- Sr8InAl2 (Immm): r²SCAN PDOS(E_F) of strontium 4d orbitals per eV per atom of Sr 0.33, PDOS(E_F) of indium 5s orbitals per eV per atom of In 0.007, PDOS(E_F) of indium 5p orbitals per eV per atom of In 0.43, PDOS(E_F) of aluminum 3p orbitals per eV per atom of Al 0.30